Simulation summary

| Crystal | Case | Method | Remark | Result |
|---|---|---|---|---|
| clean (100)-oriented TiN surface | reaction HfCl4 → HfCl4* (between the inhibitors) at a full inhibitor layer of ethanol (bound by EtOH → C2H5O* + ½ H2; 6.7 per nm²), less one molecule per cell,, 1.78 nm² cell | optB88-vdW//r2SCAN+rVV10 | not checked against measurements; the top may be a constrained point on the way into the layer | ΔE‡ relative to the separated reactants -0.45 eV; E_a from the adsorbed state 0.22 eV |
| clean Cu(111) surface | reaction RuO4 → RuO4* (between the inhibitors) at a full inhibitor layer of butylphosphonic acid (bound by BuPO3H2 → PC4H10O3* + ½ H2; 5.4 per nm²), less one molecule per cell,, 1.48 nm² cell | rev-vdW-DF2//r2SCAN+rVV10 | not checked against measurements; the inhibitors move aside, over an unknown barrier; the reference layer relaxed to a lower form; the top may be a constrained point on the way into the layer | ΔE‡ relative to the separated reactants 0.22 eV |
| hydroxylated monoclinic ZrO2(-111), with 4.5 bridging OH per nm² | reaction O-[C3H9Si]* + HfCl4 → O-HfCl3* + [C3H9Si]Cl at a full inhibitor layer of (dimethylamino)trimethylsilane (bound by SiMe3(NMe2) + H* → SiC3H9* + C2H7N; 3.0 per nm²), less one molecule per cell,, 1.33 nm² cell | rev-vdW-DF2//r2SCAN+rVV10 | not checked against measurements | ΔE‡ relative to the separated reactants -0.56 eV; E_a from the adsorbed state 1.17 eV; reaction energy from the separated reactants to the adsorbed products -2.06 eV; overall energy change of reaction from isolated reactants to isolated products -1.35 eV |
| amorphous Al2O3 film surface with an areal OH density of 7.2/nm² | reaction InCp → In* + C5H5* (InCp = (cyclopentadienyl)indium), 1.11 nm² cell | rev-vdW-DF2//r2SCAN+rVV10 | r2SCAN+rVV10 missed its lab check on barriers; a higher saddle may lie on the way; one patch of a glass that a learned potential made; other bonds change too; the slab has a lower form | ΔE‡ relative to the separated reactants 0.12 eV |
| NH2/NH-terminated amorphous Si3N4 (4.3 NH2/nm², 4.3 NH/nm²) | reaction N-H* + MoCl5 → N-MoCl4* + HCl, 1.16 nm² cell | r2SCAN+rVV10 | this method missed its lab check on barriers; its edge-sharing tetrahedra may be unusually reactive; one patch of a glass that a learned potential made; the slab has a lower form | ΔE‡ relative to the separated reactants -1.00 eV |
| clean (001) surface of silicon with 2×1 periodicity | reaction PH3(g) → PH2* + H* (dissociative adsorption; PH2 goes to the Si atom and H to the Sb atom) at the two atoms of one dimer (bare Si and bare Sb), 2.36 nm² cell | HSE06-D3(BJ)//r2SCAN+rVV10 | r2SCAN+rVV10 missed its lab check on barriers; its electronic state is in doubt | ΔE_TS with reactants at infinite separation as reference 0.20 eV; reverse barrier height E_b,rev 0.91 eV |
| clean Ru(0001) surface | reaction [C4H7O2]* + HfCl4 → Cl* + [C4H7O2]HfCl3* at a full inhibitor layer of butanoic acid (bound by nPrCOOH → C4H7O2* + ½ H2; 6.3 per nm²), less one molecule per cell,, 1.57 nm² cell | rev-vdW-DF2//r2SCAN+rVV10 | not checked against measurements; from a constrained structure, not a true saddle; the top may be a constrained point on the way into the layer | ΔE‡ relative to the separated reactants 1.57 eV |
| clean W(110) surface | reaction ZrCp(NMe2)3 → Zr(C5H5)(NMe2)2* + NMe2* (ZrCp(NMe2)3 = (cyclopentadienyl)tris(dimethylamido)zirconium), 1.13 nm² cell | RPBE//r2SCAN+rVV10 | r2SCAN+rVV10 missed its lab check on barriers; crowded by its periodic images | ΔE‡ relative to the separated reactants 0.71 eV |
| amorphous SiO2 film surface with an areal OH density of 4.1/nm² | reaction O-H* + MoF6 → O-MoF5* + HF at a full inhibitor layer of acetic acid (bound by AcOH + OH* → C2H3O2* + H2O; 3.4 per nm²), less one molecule per cell,, 1.45 nm² cell | optB88-vdW//r2SCAN+rVV10 | not checked against measurements; one patch of a glass that a learned potential made; the slab has a lower form | ΔE‡ relative to the separated reactants 0.44 eV; E_a from the adsorbed state 0.74 eV; reaction energy from the separated reactants to the adsorbed products -0.59 eV; overall energy change of reaction from isolated reactants to isolated products -0.16 eV |
| amorphous HfO2 film surface with an areal OH density of 6.7/nm² | reaction [C2H2N3]* + Hf(NMe2)4 → NMe2* + [C2H2N3]Hf(NMe2)3* (Hf(NMe2)4 = tetrakis(dimethylamido)hafnium) at a full inhibitor layer of 1,2,4-triazole (bound by triazole + OH* → C2H2N3* + H2O; 4.2 per nm²), 1.19 nm² cell | HSE06-D3(BJ)//r2SCAN+rVV10 | not checked against measurements; an unconfirmed saddle; one patch of a glass that a learned potential made | ΔE‡ relative to the separated reactants -0.05 eV; E_a from the adsorbed state 1.26 eV |
| hydrogenated amorphous silicon nitride (SiN:H) with 20% H (modelled as Si44N62H26) | reaction Si-H + H2O → Si-OH + H2 of one molecule with one Si-H bond, at one 1.48 Å bond picked as typical, with the attacked Si bonded to H at 1.48, N at 1.73, N at 1.74 and N at 1.81 Å, and the leaving H to 1 Si | PBE0-D3(BJ) on r2SCAN+rVV10 geometries | barely checked against measurements; the glass is a bond-switching model; probably about 0.2 eV too low, to judge by coupled cluster on molecules | transition state energy E_TS (referenced to the free gas and pristine glass) 1.69 eV; activation energy E_a from the lowest-energy pre-reaction state at the bond 2.33 eV |
| organosilicate glass (SiCOH) with two methyl groups to three Si (modelled as Si27C18O45H54) | reaction Si-O + CH3OH → Si-OCH3 + H-O of one molecule with one Si-O bond, at one 1.62 Å bond picked as typical, with the attacked Si bonded to 4 O, and the leaving O to 2 Si at an angle of 139° to the bond | r2SCAN+rVV10 | barely checked against measurements; the glass is a bond-switching model; probably about 0.2 eV too low, to judge by coupled cluster on molecules | transition state energy E_TS (referenced to the free gas and pristine glass) 1.30 eV; activation energy E_a from the lowest-energy pre-reaction state at the bond 1.83 eV |
| fluorine-doped silicate glass (SiOF) with 7 at% F (Si36F8O68 supercell) | reaction Si-F + NH3 → Si-NH2 + HF of one molecule with one Si-F bond, at one 1.58 Å bond picked for a low transition state, with the attacked Si bonded to F at 1.58, O at 1.60, O at 1.61 and O at 1.62 Å, and the leaving F to Si at 1.58 Å, the 1st of 2 such | r2SCAN on r2SCAN+rVV10 geometries | barely checked against measurements; the glass is a bond-switching model; other bonds change too; probably about 0.2 eV too low, to judge by coupled cluster on molecules; the highest of 2 saddles | transition state energy E_TS (referenced to the free gas and pristine glass) 0.69 eV; activation energy E_a from the lowest-energy pre-reaction state at the bond 0.69 eV |
| clean Mo(110) surface | reaction Mo(NMe2)4 → C8H23MoN4* + H* (by C-H scission; Mo(NMe2)4 = tetrakis(dimethylamido)molybdenum) at a full inhibitor layer of bis(dimethylamino)dimethylsilane (bound by SiMe2(NMe2)2 → SiC6H17N2* + ½ H2; 2.0 per nm²), 1.54 nm² cell | optB88-vdW//r2SCAN+rVV10 | not checked against measurements; the inhibitors move aside, over an unknown barrier | ΔE‡ relative to the separated reactants 0.89 eV; E_TS(inhibited) − E_TS(uninhibited), each at its best site 4.31 eV |
| amorphous Ta2O5 film surface with an areal OH density of 4.7/nm² | reaction O-[C4H12NSi]* + HfCl4 → O-HfCl3* + [C4H12NSi]Cl at a full inhibitor layer of bis(dimethylamino)dimethylsilane (bound by SiMe2(NMe2)2 + H* → SiC4H12N* + C2H7N; 3.1 per nm²), 1.27 nm² cell | HSE06-D3(BJ)//r2SCAN+rVV10 | not checked against measurements; one patch of a glass that a learned potential made; the slab has a lower form | ΔE‡ relative to the separated reactants 1.20 eV; E_a from the adsorbed state 1.73 eV; reaction energy from the separated reactants to the adsorbed products -0.09 eV; overall energy change of reaction from isolated reactants to isolated products -0.04 eV |
| amorphous TiO2 film surface with an areal OH density of 4.1/nm² | reaction O-H* + HfCl4 → O-HfCl3* + HCl at a full inhibitor layer of trimethoxy(propyl)silane (bound by Si(nPr)(OMe)3 + H* → SiC5H13O2* + CH4O; 2.0 per nm²), 1.46 nm² cell | r2SCAN+rVV10 | not checked against measurements; from a constrained structure, not a true saddle; one patch of a glass that a learned potential made; the top may be a constrained point on the way into the layer | ΔE‡ relative to the separated reactants -0.55 eV; E_TS(inhibited) − E_TS(uninhibited), each at its best site 0.93 eV |